Calculated properties

compound; space group; method; conduction-band effective mass [mₑ]
HgLi2I4; I-42m; r2SCAN+rVV10; 0.52
NpCrCl6; C2/m; r2SCAN+U+rVV10; 0.44